DFT results

According to DFT-r2SCAN, Fe2CoRhN [P4/mmm] has a V/N of 11.1 A^3/atom. At the DFT-r2SCAN level, tetragonal CeCoSi [P4/nmm, tetragonal] shows a real relative permittivity (n² − k²) at 633 nm of -0.76 and an ε_2 at 633 nm of 20. At the r²SCAN+rVV10 level, rhombohedral K₃Y₃USe₈ [R-3m, rhombohedral] shows an electric field gradient V_zz at K of -1.36 ×10²¹ V/m², an EFG asymmetry parameter η at the K site of 0.30, a magnitude of C_Q(K) of 1.98 MHz, a highest K NQR frequency of 1.00 MHz, an electric field gradient V_zz at Y of 1.35 ×10²¹ V/m² and an EFG asymmetry parameter η at the Y site of 0.19. At the DFT-r2SCAN level, V2FeNi [P4/mmm] shows a Fermi-level DOS projected onto V 3d orbitals (per eV per V atom) of 1.26, a Fermi-level DOS projected onto Fe 3d orbitals (per eV per Fe atom) of 0.50 and a Fermi-level DOS projected onto Ni 3d orbitals (per eV per Ni atom) of 0.56. At the r²SCAN+rVV10 level, monoclinic Ba₄AgInI₂ [P2/m, monoclinic] shows a total spin mag. moment incl. SO coupling of 0.77 μB per formula unit. According to r²SCAN+rVV10, NaTcBr5 [C2/c] has a mean Na Bader volume of 10.7 Å3, a mean Tc Bader volume of 14.0 Å3 and a mean Br Bader volume of 35.0 Å3. According to r²SCAN+rVV10, Cs2NaYbBr6 [Fm-3m] has a V/N of 34.6 A^3/atom. At the r²SCAN+rVV10 level, triclinic Bi₂AlSe₂BrCl₄ [P-1, triclinic] shows a mean Bi Bader volume of 23.9 Å3, a mean Al Bader volume of 4.5 Å3, a mean Se Bader volume of 31.7 Å3, a mean Br Bader volume of 31.4 Å3 and a mean Cl Bader volume of 32.4 Å3. At the DFT-r2SCAN level, antiperovskite Sc₃InN [Pm-3m, cubic] shows an electric field gradient V_zz at Sc of -7.17 ×10²¹ V/m², an EFG asymmetry parameter η at the Sc site of 0.00, a magnitude of C_Q(Sc) of 38.1 MHz, a highest Sc NQR frequency of 8.17 MHz, an electric field gradient V_zz at In of 0.00 ×10²¹ V/m² and an electric field gradient V_zz at N of 0.00 ×10²¹ V/m². According to r²SCAN+rVV10, Sr5SnS6 [C2/m] has a 46 component of the elastic stiffness tensor in Voigt notation of 14.5 GPa. According to DFT-r2SCAN, tetragonal Ca₂IrInN [P4/mmm, tetragonal] has a nearest-neighbour Ir–N distance of 1.90 Å, a nearest-neighbour Ca–N distance of 2.56 Å and a nearest-neighbour Ca–In distance of 3.19 Å. At the DFT-r2SCAN level, tetragonal Cr₅Os [P4/mmm, tetragonal] shows an enthalpy of formation of 0.09 eV/atom. At the DFT-r2SCAN level, Tm2Ni3Si5 [Ibam] shows a volume-normalized absorption cross section of a small nanosphere in water (400–700 nm) of 13 μm²/μm³ and a volume-normalized absorption cross section of a small nanosphere in water (700–1350 nm) of 5.9 μm²/μm³. At the r²SCAN+rVV10 level, monoclinic BaAgSnTe₃ [P2₁/m, monoclinic] shows a n(Ag 4d) per atom summed over filled states of 9.9, an occupied Ag 4d band center relative to the Fermi level of -4.28 eV, a n(Ba 5p) per atom summed over filled states of 6.0, an occupied Ba 5p band center relative to the Fermi level of -13.53 eV, a n(Sn 5s) per atom summed over filled states of 1.7 and an occupied Sn 5s band center relative to the Fermi level of -6.46 eV. According to DFT-r2SCAN, monoclinic Rb₂Li₄Gd₄S₉ [C2/m, monoclinic] has a m_h* (13° from a) of 1.0 m0, a m*_h,b of 1.9 m0 and an effective hole mass along a direction tilted 13° from the normal to the a–b plane of 2.7 m0. According to DFT-r2SCAN, tetragonal CaIn₅Ga [P4/mmm, tetragonal] has a λ at the reflectance dip of 530 nm and a R_min at the reflectivity dip of 72 %. According to DFT-r2SCAN, orthorhombic Pt₂Sn [Pnma, orthorhombic] has an unscreened Drude plasma energy of 4.73 eV, a lowest principal unscreened plasma frequency of 4.32 eV, a plasmonic figure of merit −ε′/ε″ at 633 nm of 0.10, a solar absorptance of an opaque sample of 41 %, a visible transmittance T_vis at a film thickness of 10 nm of 25 % and a hyperbolic window width of 0.00 eV. At the DFT-r2SCAN level, cubic YMgAu₂ [Fm-3m, cubic] shows a 11 component of the elastic stiffness tensor in Voigt notation of 124 GPa, a 12 component of the elastic stiffness tensor in Voigt notation of 76.8 GPa and a 44 component of the elastic stiffness tensor in Voigt notation of 18.8 GPa. At the DFT-r2SCAN level, MgZr2Pt2 [P4/mbm] shows an ε_2^inter(0.5 eV) of 77, an ε_2^inter(0.75 eV) of 63, an ε_2^inter(1 eV) of 37, an ε_2^inter(1.25 eV) of 29, an ε_2^inter(1.5 eV) of 22 and an ε_2^inter(2 eV) of 19. According to DFT-r2SCAN, CrNiPt3 [Cmcm] has a Bader partial charge averaged over Cr sites of 1.15 e, a Bader partial charge averaged over Ni sites of 0.31 e and a Bader partial charge averaged over Pt sites of -0.49 e. At the DFT-r2SCAN level, Sc5ZrAl2 [Pbam] shows a Bader partial charge averaged over Sc sites of 1.00 e, a Bader partial charge averaged over Zr sites of -0.78 e and a Bader partial charge averaged over Al sites of -2.11 e. At the r²SCAN+rVV10 level, monoclinic Rb₂Sn₂Te₃ [C2/c, monoclinic] shows an energy above the ground-state hull of 57 meV per atom, a cohesive energy of the solid of 3.00 eV/atom, a density of 4.78 g cm⁻³ and a formation energy with SOC of -0.691 eV/atom. At the r²SCAN+rVV10 level, rhombohedral CaSn₂Bi₂ [R-3m, rhombohedral] shows an electric field gradient V_zz at Bi of -11.3 ×10²¹ V/m², an EFG asymmetry parameter η at the Bi site of 0.00, a magnitude of C_Q(Bi) of 116 MHz and a highest Bi NQR frequency of 19.3 MHz. According to DFT-r2SCAN, EuRhGe3 [I4mm] has a nearest-neighbour Rh–Ge distance of 2.39 Å and a nearest-neighbour Eu–Ge distance of 3.23 Å.